transition-state theory on optB88-vdW//r2SCAN+rVV10 run on TiN(100) (clean surface), reaction Ru(EtCp)2 → C14H17Ru* + H* (by C-H scission, on the surface's metal atoms; Ru(EtCp)2 = bis(ethylcyclopentadienyl)ruthenium) at a full inhibitor layer of phenylphosphonic acid (bound by PhPO3H2 → PC6H6O3* + ½ H2; 4.5 per nm²), 1.78 nm² supercell, gas pressure 10 Pa (remark: not checked against measurements; from a constrained structure, not a true saddle; its electronic state is in doubt; the final products' energy is unknown; with estimated vibrations) finished: log10 of the net rate per site in s⁻¹, ignoring competing reactions (150 °C) = -33.0, log10 of the net rate per site in s⁻¹, ignoring competing reactions (250 °C) = -26.9, log10 of the net rate per site in s⁻¹, ignoring competing reactions (350 °C) = -22.7
optB88-vdW//r2SCAN+rVV10 run on amorphous MoO3 with an OH density of 4.1 nm⁻², as a model of native Mo oxide, reaction Ru(tmm)(CO)3 → Ru(tmm)(CO)2* + CO (Ru(tmm)(CO)3 = tricarbonyl(trimethylenemethane)ruthenium) at a full inhibitor layer of pyridine (bound by pyridine → C5H4N* + H*; 2.0 per nm²), 1.46 nm² supercell (remark: not checked against measurements; its electronic state is in doubt; one patch of a glass that a learned potential made) finished: transition-state energy (relative to the separated reactants) = 0.58 eV, shift of the transition-state energy by the inhibitor (inhibited less uninhibited surface, each at its best site) = 0.09 eV, reaction energy (from the separated reactants to the adsorbed products) = 0.28 eV, reaction energy (from the separated reactants to the separated products) = 0.71 eV
r2SCAN+rVV10 run on hydroxylated wurtzite ZnO(0001), with 5.6 bridging OH per nm², bis(ethylcyclopentadienyl)ruthenium adsorbed on a full inhibitor layer of aniline (bound by aniline + OH* → C6H6N* + H2O; 4.9 per nm²), less one molecule per cell,, 1.44 nm² cell (remark: not checked against measurements; the polar slab has an unscreened field) finished: molecular adsorption energy (negative if bound) = -0.73 eV
transition-state theory on optB88-vdW//r2SCAN+rVV10 run on wurtzite CoO(0001) with 5.7 bridging OH per nm² (a model of native cobalt oxide), Hf(NO3)4 adsorbed, 1.40 nm² supercell (remark: not checked against measurements; includes a rearrangement of the surface; the adsorbed molecule has a nearly broken bond; this method nearly closes the oxide's gap) finished: Arrhenius activation energy of molecular desorption (250 °C) = 2.64 eV, log10 of the rate constant of molecular desorption in s⁻¹ (150 °C) = -13.1, log10 of the rate constant of molecular desorption in s⁻¹ (250 °C) = -7.1, log10 of the rate constant of molecular desorption in s⁻¹ (350 °C) = -3.0, log10 of the rate constant of molecular desorption in s⁻¹ (450 °C) = -0.1
RPBE//r2SCAN+rVV10 run on clean copper (111) surface, reaction Ru(acac)3 → C15H20O6Ru* + H* (by C-H scission; Ru(acac)3 = tris(acetylacetonato)ruthenium), 1.48 nm² supercell (remark: r2SCAN+rVV10 missed its lab check on barriers; a lower, reacted state exists) finished: activation barrier (from the adsorbed state) = 0.97 eV
transition-state theory on r2SCAN+rVV10 run on amorphous HfO2 surface bearing 6.7 OH groups per nm², reaction [C6H5N]H* + ZrCp(NMe2)3 → [C6H5N]Zr(C5H5)(NMe2)2* + HNMe2 (ZrCp(NMe2)3 = (cyclopentadienyl)tris(dimethylamido)zirconium) at a full inhibitor layer of aniline (bound by aniline + OH* → C6H6N* + H2O; 4.2 per nm²), 1.19 nm² supercell, gas pressure 10 Pa (remark: not checked against measurements; from a constrained structure, not a true saddle; one patch of a glass that a learned potential made; the final products' energy is unknown; with estimated vibrations) finished: log10 of the net rate per site in s⁻¹, ignoring competing reactions (150 °C) = -38.4, log10 of the net rate per site in s⁻¹, ignoring competing reactions (250 °C) = -32.1, log10 of the net rate per site in s⁻¹, ignoring competing reactions (350 °C) = -27.8
optB88-vdW//r2SCAN+rVV10 run on clean molybdenum (110) surface, reaction HfCp2Me2 → HfC6H8* + C5H5* + CH3* (in which further bonds part too; HfCp2Me2 = bis(cyclopentadienyl)dimethylhafnium), 1.12 nm² supercell (remark: not checked against measurements; other bonds change too) finished: reaction energy (from the separated reactants to the adsorbed products, with the surface annealed) = -2.98 eV
transition-state theory on optB88-vdW//r2SCAN+rVV10 run on clean ruthenium (0001) surface, reaction [C6H5O]* + Ru(tmm)(CO)3 → [C6H5O]Ru(tmm)(CO)2* + CO (Ru(tmm)(CO)3 = tricarbonyl(trimethylenemethane)ruthenium) at a full inhibitor layer of phenol (bound by phenol → C6H5O* + ½ H2; 2.5 per nm²), 1.57 nm² supercell, gas pressure 10 Pa (remark: not checked against measurements; with estimated vibrations) finished: log10 of the net rate per site in s⁻¹, ignoring competing reactions (150 °C) = -13.4, log10 of the net rate per site in s⁻¹, ignoring competing reactions (250 °C) = -11.1, log10 of the net rate per site in s⁻¹, ignoring competing reactions (350 °C) = -9.5
transition-state theory on ωB97M-V//r2SCAN+rVV10 run on amorphous InGaZnO4 surface bearing 6.9 OH groups per nm², reaction MoOCl4 → MoOCl3* + Cl*, 1.16 nm² supercell, gas pressure 10 Pa (remark: r2SCAN+rVV10 missed its lab check on sticking probabilities; a higher saddle may lie on the way; one patch of a glass that a learned potential made; other bonds change too; the slab has a lower form) finished: log10 of the reverse rate constant in s⁻¹ (250 °C) = 10.0
r2SCAN+rVV10 run on native-oxide model for ruthenium consisting of a disordered RuO2 layer on Ru(0001) with 3.8 OH per square nanometre, reaction O-H* + Mo(NMe2)4 → O-Mo(NMe2)3* + HNMe2 (Mo(NMe2)4 = tetrakis(dimethylamido)molybdenum), 1.57 nm² supercell (remark: one patch of a glass that a learned potential made) finished: Bader charge of the reacting H atom at the transition state = 0.58 e, Bader charge of the reacting Mo atom at the transition state = 2.42 e, Bader charge of the reacting N atom at the transition state = -1.15 e
transition-state theory on optB88-vdW//r2SCAN+rVV10 run on amorphous Al2O3 with 7.2 × 10¹⁴ F atoms/cm², methoxo(methyl)bis(methylcyclopentadienyl)hafnium adsorbed, 2.22 nm² supercell, gas pressure 10 Pa (remark: not checked against measurements; one patch of a glass that a learned potential made; the slab has a lower form) finished: log10 of the equilibrium fractional coverage by the intact molecule, ignoring reactions (250 °C) = 0.0
transition-state theory on r2SCAN+rVV10 run on Si(100)-(2×1), with one H on each dimer atom, bis(tert-butylimido)bis(dimethylamido)molybdenum adsorbed, 2.36 nm² cell, gas at 10 Pa (remark: not checked against measurements) finished: log10 of the equilibrium fractional coverage by the intact molecule, ignoring reactions (250 °C) = -9.9